Relaxed structures from a DFT study of these cases:
- cleavage on the (110) plane of Pb (Fm-3m)
- the (110) surface of Pb (Fm-3m); cut between atomic planes 1.77 Å apart

They can include metastable forms, forms that only their symmetry keeps from distorting, and reference structures, such as a clean host or a free molecule. Many lattices were held, and may come from another functional. Learned potentials proposed many of the starting structures, and made any amorphous part.

A slab (9 Pb atoms), relaxed in r2SCAN with the first 3 atoms held:
9
Lattice="3.532 0 0 0 4.995 0 0 0 26.6" pbc="T T F"
Pb 3.532 4.994 11.548
Pb 1.766 2.497 13.314
Pb 3.532 4.994 15.08
Pb 1.766 2.5 6.583
Pb 3.532 0.002 8.005
Pb 1.766 2.497 9.86
Pb 1.766 2.497 16.768
Pb 3.532 4.991 18.623
Pb 1.766 2.494 20.045

A slab (18 Pb atoms), relaxed in r2SCAN with the first 6 atoms held:
18
Lattice="3.532 0 0 0 9.99 0 0 0 26.6" pbc="T T F"
Pb 0 0 11.548
Pb 0 4.995 11.548
Pb 1.766 2.498 13.314
Pb 1.766 7.493 13.314
Pb 0 0 15.08
Pb 0 4.995 15.08
Pb 1.766 2.498 6.579
Pb 1.766 7.493 6.579
Pb 0 0 8.007
Pb 0 4.995 8.007
Pb 1.766 2.498 9.852
Pb 1.766 7.493 9.852
Pb 1.766 2.498 16.776
Pb 1.766 7.493 16.776
Pb 0 0 18.621
Pb 0 4.995 18.621
Pb 1.766 2.498 20.049
Pb 1.766 7.493 20.049

A slab (18 Pb atoms), relaxed in r2SCAN with the first 4 atoms held:
18
Lattice="3.532 0 0 0 9.99 0 0 0 28.4" pbc="T T F"
Pb 1.766 2.498 13.314
Pb 1.766 7.493 13.314
Pb 0 0 15.08
Pb 0 4.995 15.08
Pb 1.774 2.592 6.558
Pb 0.007 0.152 8.116
Pb 0.013 4.98 8.082
Pb 1.774 2.556 9.814
Pb 1.772 7.54 9.753
Pb 0.007 5.059 11.474
Pb 0.009 9.979 11.509
Pb 1.757 2.509 16.885
Pb 1.759 7.428 16.92
Pb 3.526 4.948 18.641
Pb 3.524 9.932 18.58
Pb 1.759 2.346 20.278
Pb 1.753 7.507 20.312
Pb 3.524 9.896 21.836
